DFT results

crystal  case  functional  remark  instantaneous depth of the bombarding particle 26.7 fs into the trajectory [Å]  instantaneous depth of the bombarding particle 31.2 fs into the trajectory [Å]  instantaneous depth of the bombarding particle 42.1 fs into the trajectory [Å]  instantaneous depth of the bombarding particle 62.7 fs into the trajectory [Å]  instantaneous depth of the bombarding particle 146.9 fs into the trajectory [Å]  instantaneous depth of the bombarding particle 268.5 fs into the trajectory [Å]
β-Si₃N₄(0001) with 6.0 NH₂/nm² and 6.0 NH/nm², then 2.7 HCl/nm² added  one impact of a neutral 50 eV Ar atom, incident along the normal, on a line that passes 1.67 Å from Cl 1.9 Å above the top and 1.51 Å from H 0.5 Å above the top, slab at 0 K, depths below the host's highest atom, negative above it  r2SCAN molecular dynamics  one trajectory, not a mean  -1.33  -0.71  0.68  2.22  2.65  2.43